formula & space group & method & result \\
\hline
tetragonal Ag2F6Ni & P4_2/mnm & r2SCAN+U & states at the Fermi level per eV per atom of its element (Ag 4d) 0.12; states at the Fermi level per eV per atom of its element (Ni 3d) 0.026; states at the Fermi level per eV per atom of its element (F 2p) 0.032 \\
cubic Co4Sm3Sn13 & Pm-3n & r²SCAN & states at the Fermi level per eV per atom of its element (Sm 5d) 0.40; states at the Fermi level per eV per atom of its element (Co 3d) 0.46; states at the Fermi level per eV per atom of its element (Sn 5s) 0.041; states at the Fermi level per eV per atom of its element (Sn 5p) 0.24 \\
orthorhombic Cu6Mg5Sc & Cmmm & r²SCAN & states at the Fermi level per eV per atom of its element (Sc 3d) 1.06; states at the Fermi level per eV per atom of its element (Cu 3d) 0.067 \\
tetragonal Ag8SrZn4 & I4/mmm & r²SCAN & states at the Fermi level per eV per atom of its element (Sr 4d) 0.67; states at the Fermi level per eV per atom of its element (Ag 4d) 0.041; states at the Fermi level per eV per atom of its element (Zn 3d) 0.007 \\
monoclinic Cs3K2O6Os & C2/m & r²SCAN & states at the Fermi level per eV per atom of its element (Os 5d) 1.41; states at the Fermi level per eV per atom of its element (O 2p) 0.28 \\
hexagonal Ga3RhRu2Zr3 & P-62m & r²SCAN & states at the Fermi level per eV per atom of its element (Zr 4d) 0.71; states at the Fermi level per eV per atom of its element (Ru 4d) 0.61; states at the Fermi level per eV per atom of its element (Rh 4d) 0.68; states at the Fermi level per eV per atom of its element (Ga 4s) 0.028; states at the Fermi level per eV per atom of its element (Ga 4p) 0.49 \\
monoclinic Hf4PSe5 & C2/m & r²SCAN & states at the Fermi level per eV per atom of its element (Hf 5d) 0.52; states at the Fermi level per eV per atom of its element (P 3p) 0.034; states at the Fermi level per eV per atom of its element (Se 4p) 0.11 \\
orthorhombic Ca3Cu2Ni & Pnma & r²SCAN & states at the Fermi level per eV per atom of its element (Ca 3d) 0.41; states at the Fermi level per eV per atom of its element (Ni 3d) 0.49; states at the Fermi level per eV per atom of its element (Cu 3d) 0.072 \\
trigonal Au2Ga2LaY & P-3m1 & r²SCAN & states at the Fermi level per eV per atom of its element (La 5d) 0.75; states at the Fermi level per eV per atom of its element (La 4f) 0.077; states at the Fermi level per eV per atom of its element (Y 4d) 0.47; states at the Fermi level per eV per atom of its element (Au 5d) 0.097; states at the Fermi level per eV per atom of its element (Ga 4s) 0.014; states at the Fermi level per eV per atom of its element (Ga 4p) 0.46 \\
monoclinic NbTe8Ti4 & C2/m & r2SCAN+rVV10 & states at the Fermi level per eV per atom of its element (Ti 3d) 0.64; states at the Fermi level per eV per atom of its element (Nb 4d) 1.32; states at the Fermi level per eV per atom of its element (Te 5s) 0.005; states at the Fermi level per eV per atom of its element (Te 5p) 0.098 \\
tetragonal AgAl & P4/nmm & r²SCAN & states at the Fermi level per eV per atom of its element (Ag 4d) 0.057; states at the Fermi level per eV per atom of its element (Al 3p) 0.25 \\
RhPd3 & Pm-3m & r²SCAN & states at the Fermi level per eV per atom of its element (Rh 4d) 1.96; states at the Fermi level per eV per atom of its element (Pd 4d) 1.03 \\
orthorhombic BiS2Y4 & Cmcm & r2SCAN+rVV10 & states at the Fermi level per eV per atom of its element (Y 4d) 0.47; states at the Fermi level per eV per atom of its element (Bi 6s) 0.003; states at the Fermi level per eV per atom of its element (Bi 6p) 0.040; states at the Fermi level per eV per atom of its element (S 3p) 0.035 \\
orthorhombic InNi3Y3 & Cmcm & r²SCAN & states at the Fermi level per eV per atom of its element (Y 4d) 0.64; states at the Fermi level per eV per atom of its element (Ni 3d) 0.65; states at the Fermi level per eV per atom of its element (In 5s) 0.018; states at the Fermi level per eV per atom of its element (In 5p) 0.73 \\
rhombohedral PS3Te4Y8 & R-3m & r2SCAN+rVV10 & states at the Fermi level per eV per atom of its element (Y 4d) 0.44; states at the Fermi level per eV per atom of its element (P 3p) 0.040; states at the Fermi level per eV per atom of its element (Te 5s) 0.004; states at the Fermi level per eV per atom of its element (Te 5p) 0.055; states at the Fermi level per eV per atom of its element (S 3p) 0.033 \\
monoclinic Ag2F8Ir & C2/m & r2SCAN+rVV10 & states at the Fermi level per eV per atom of its element (Ag 4d) 0.42; states at the Fermi level per eV per atom of its element (Ir 5d) 2.32; states at the Fermi level per eV per atom of its element (F 2p) 0.20 \\
Y4InC2S & P-6m2 & r²SCAN & states at the Fermi level per eV per atom of its element (Y 4d) 0.30; states at the Fermi level per eV per atom of its element (In 5s) 0.047; states at the Fermi level per eV per atom of its element (In 5p) 1.35; states at the Fermi level per eV per atom of its element (C 2p) 0.065; states at the Fermi level per eV per atom of its element (S 3p) 0.005 \\
orthorhombic AgBa2Se5Zr & Cmc2_1 & r2SCAN+rVV10 & states at the Fermi level per eV per atom of its element (Ag 4d) 0.43; states at the Fermi level per eV per atom of its element (Ba 5d) 0.052; states at the Fermi level per eV per atom of its element (Zr 4d) 0.12; states at the Fermi level per eV per atom of its element (Se 4p) 0.53 \\
monoclinic In2La2Sc & C2/m & r²SCAN & states at the Fermi level per eV per atom of its element (La 5d) 0.75; states at the Fermi level per eV per atom of its element (La 4f) 0.070; states at the Fermi level per eV per atom of its element (Sc 3d) 0.65; states at the Fermi level per eV per atom of its element (In 5s) 0.017; states at the Fermi level per eV per atom of its element (In 5p) 0.45 \\
cubic GaIr2Mg3 & Fd-3m & r²SCAN & states at the Fermi level per eV per atom of its element (Ir 5d) 0.38; states at the Fermi level per eV per atom of its element (Ga 4s) 0.12; states at the Fermi level per eV per atom of its element (Ga 4p) 0.28 \\
SrCaMg2Bi4 & I4mm & r2SCAN+rVV10 & states at the Fermi level per eV per atom of its element (Sr 4d) 0.29; states at the Fermi level per eV per atom of its element (Ca 3d) 0.28; states at the Fermi level per eV per atom of its element (Bi 6s) 0.010; states at the Fermi level per eV per atom of its element (Bi 6p) 0.28 \\
tetragonal CrFeRu2 & P4/mmm & r²SCAN & states at the Fermi level per eV per atom of its element (Cr 3d) 0.85; states at the Fermi level per eV per atom of its element (Fe 3d) 0.52; states at the Fermi level per eV per atom of its element (Ru 4d) 0.88 \\
trigonal Co2Mn & P-3m1 & r²SCAN & states at the Fermi level per eV per atom of its element (Mn 3d) 0.35; states at the Fermi level per eV per atom of its element (Co 3d) 0.57 \\
Mo3CrGa2C2 & P3m1 & r²SCAN & states at the Fermi level per eV per atom of its element (Mo 4d) 0.68; states at the Fermi level per eV per atom of its element (Cr 3d) 0.62; states at the Fermi level per eV per atom of its element (Ga 4s) 0.024; states at the Fermi level per eV per atom of its element (Ga 4p) 0.14; states at the Fermi level per eV per atom of its element (C 2p) 0.068 \\